{"compound": "Mg2PdAgGeSb", "space_group": "P21/m", "method": "r2SCAN+rVV10", "ratio of the two largest principal plasma energies (smaller/larger)": 0.74, "solar absorptance of a flat surface [%]": 45, "T_vis (daylight, 10 nm thick film) [%]": 27, "plasmonic figure of merit −ε′/ε″ at 633 nm": 0.00, "reflectance R at λ = 633 nm [%]": 45, "ΔR between polarizations at 633 nm [points]": 21}
{"compound": "TbAu3In2", "space_group": "P63/mmc", "method": "r2SCAN meta-GGA", "ratio of the two largest principal plasma energies (smaller/larger)": 1, "solar absorptance of a flat surface [%]": 31, "T_vis (daylight, 10 nm thick film) [%]": 17, "plasmonic figure of merit −ε′/ε″ at 633 nm": 0.60, "reflectance R at λ = 633 nm [%]": 71, "ΔR between polarizations at 633 nm [points]": 3}